DFT results

formula & symmetry & case & functional & computed band gap E$_{g}$ [eV] \\
\hline
ZnPb$_{3}$Te$_{4}$ & Cmmm & - & DFT (PBEsol) & 0.0 \\
In2PSb & R3m & at 4 GPa & optB86b-vdW & 0.0 \\
WO2 & P21/c & on the lattice of ZrO2 & LAK & 0.0 \\
PdNi & P$\bar{3}$m1 & - & DFT (PBE) & 0.0 \\